Simulation summary

a constant relaxation time in r2SCAN with spin-orbit coupling run on TiSe3 (P21/m), temperature: 600 finished: intrinsic (undoped) thermoelectric power at 600 K = -132 μV/K
a constant relaxation time in r2SCAN with spin-orbit coupling run on NiHfS2 (P3m1), temperature: 600 finished: intrinsic (undoped) thermoelectric power at 600 K = 41 μV/K
a constant relaxation time in PBEsol with spin-orbit coupling run on alpha-GaGeTe, temperature: 600 finished: intrinsic (undoped) thermoelectric power at 600 K = -81 μV/K
a constant relaxation time in r2SCAN with spin-orbit coupling run on Cu2SiSe3 (Imm2), temperature: 600 finished: intrinsic (undoped) thermoelectric power at 600 K = -33 μV/K